{"formula": "CuNbO3(1 0 0) slab", "sg": "C2/m", "case": "film 10.2 angstroms in thickness", "xc": "PBE", "CBM depth below vacuum [eV]": 4.10}
{"formula": "ZrSiC2", "sg": "P63mc", "case": "(11-20) surface, 8.2 Å film", "xc": "PBE", "CBM depth below vacuum [eV]": 2.51}
{"formula": "ordered GaAs0.8Sb0.2(1 0 0) slab", "sg": "Imm2", "case": "film 4.1 angstroms in thickness", "xc": "PBE0@PBE", "CBM depth below vacuum [eV]": 3.15}
{"formula": "ordered In0.5Ga0.5Se", "sg": "Pmn2_1", "case": "freestanding sheet, 1 layer thick", "xc": "HSE06@PBE", "CBM depth below vacuum [eV]": 3.94}
{"formula": "SnGe2", "sg": "P3m1", "case": "(11-20) surface, 8.5 Å film, hydrogen-capped", "xc": "r2SCAN", "CBM depth below vacuum [eV]": 3.59}
{"formula": "3R-WS2", "sg": "R3m", "case": "sheet, 1 layer", "xc": "PBE", "CBM depth below vacuum [eV]": 3.75}
{"formula": "InSb-I(1 1 0) slab", "case": "film 14.1 angstroms in thickness", "xc": "PW91", "CBM depth below vacuum [eV]": 3.97, "observed": "electron affinity = 4.59 eV (single crystal, (110) face, photoelectric threshold minus gap)"}
{"formula": "Hf2TiS6", "sg": "C2/m", "case": "freestanding sheet, number of layers: 2", "xc": "rev-vdW-DF2", "CBM depth below vacuum [eV]": 5.80}
{"formula": "ordered Si0.5Ge0.5(11-20) slab", "sg": "P3m1", "case": "slab thickness 5.9 Å, H-passivated", "xc": "HSE06@PBE", "CBM depth below vacuum [eV]": 3.03}
{"formula": "Sb2SSeTe", "sg": "R3m", "case": "freestanding sheet, 1 layer thick", "xc": "PBE+D3(BJ)", "remark": "doubtful", "CBM depth below vacuum [eV]": 3.98}
{"formula": "Ga3AsN2(1 1 0) slab", "sg": "Cmc2_1", "case": "film 10.3 angstroms in thickness", "xc": "r2SCAN", "CBM depth below vacuum [eV]": 4.08}
{"formula": "Se2SiO6(0 1 0) slab", "sg": "P2_1/c", "case": "film 6.5 angstroms in thickness", "xc": "HSE06", "CBM depth below vacuum [eV]": 4.07}
{"formula": "LaCu2InO4(0 1 0) slab", "sg": "C2/m", "case": "film 5.5 angstroms in thickness", "xc": "LDA", "CBM depth below vacuum [eV]": 3.43}
{"formula": "C", "sg": "Fd-3m", "case": "(111) surface, 22.7 Å film, hydrogen-capped", "xc": "r2SCAN+D4", "CBM depth below vacuum [eV]": 0.44}
{"formula": "SnSeS", "sg": "Imma", "case": "(110) surface, 5.4 Å film", "xc": "r2SCAN", "CBM depth below vacuum [eV]": 4.67}
{"formula": "SnO", "case": "freestanding sheet", "xc": "LDA", "CBM depth below vacuum [eV]": 2.75}
{"formula": "tetragonal BiOBr", "sg": "P4/nmm", "case": "sheet, 3 layers", "xc": "rVV10", "CBM depth below vacuum [eV]": 5.20}
{"formula": "zinc-blende GaAs", "sg": "F-43m", "case": "(110) surface, 6.0 Å film", "xc": "PBEsol+D3(BJ)", "CBM depth below vacuum [eV]": 4.74, "observed": "electron affinity = 4.07 eV (single crystal, (110) face, photoelectric threshold minus gap)"}
{"formula": "1T-HfSe2", "case": "freestanding sheet, number of layers: 2", "xc": "PBE", "CBM depth below vacuum [eV]": 5.00}
{"formula": "In2AlN3(1 0 0) slab", "sg": "Cmc2_1", "case": "film 10.2 angstroms in thickness", "xc": "HSE06@PBE", "CBM depth below vacuum [eV]": 4.12}
{"formula": "A-type Sc2O3(0001) slab", "case": "film 22.2 angstroms in thickness", "xc": "PBEsol", "CBM depth below vacuum [eV]": 3.27}
{"formula": "PtPdSe2TeS", "case": "freestanding sheet", "xc": "r2SCAN", "remark": "doubtful", "CBM depth below vacuum [eV]": 3.92}
{"formula": "Ga2O3", "case": "film, in (100) orientation,, thickness ≈ 12 Å, Al substituted for the outermost Ga", "xc": "HSE06", "CBM depth below vacuum [eV]": 3.87}
{"formula": "InGa2Al2Sb5(11-20) slab", "sg": "R3m", "case": "film 4.5 angstroms in thickness", "xc": "r2SCAN", "CBM depth below vacuum [eV]": 3.77}
{"formula": "MgHg2S3(11-20) slab", "sg": "P3m1", "case": "film 4.1 angstroms in thickness", "xc": "LAK", "CBM depth below vacuum [eV]": 3.97}
{"formula": "As2S3", "sg": "P2_1/c", "case": "freestanding sheet, number of layers: 2", "xc": "HSE06@PBE", "CBM depth below vacuum [eV]": 3.70}
{"formula": "HgZnS2", "sg": "P3m1", "case": "(11-20) surface, 7.9 Å film", "xc": "RPBE", "CBM depth below vacuum [eV]": 4.13}
{"formula": "GaAlAs2", "sg": "R3m", "case": "(11-20) surface, 6.0 Å film", "xc": "r2SCAN", "CBM depth below vacuum [eV]": 4.87}
{"formula": "rutile HfO2(0 0 1) slab", "sg": "P4_2/mnm", "case": "film 4.9 angstroms in thickness", "xc": "vdW-DF-C09", "CBM depth below vacuum [eV]": 1.97, "observed": "HfO2 (phase not stated): electron affinity = 2.5 eV"}
{"formula": "w-BN(11-20) slab", "sg": "P6_3mc", "case": "film 3.8 angstroms in thickness", "xc": "revPBE", "CBM depth below vacuum [eV]": 3.85, "observed": "BN (cubic, F-43m): electron affinity = -0.3 eV"}
{"formula": "ordered Ge0.5Si0.5O2(1 0 0) slab", "sg": "Pmn2_1", "case": "film 7.0 angstroms in thickness", "xc": "PBE0@PBE", "CBM depth below vacuum [eV]": 5.08}
{"formula": "Ge2Sc2S5", "sg": "P-3m1", "case": "sheet, 2 layers", "xc": "LAK", "CBM depth below vacuum [eV]": 4.77}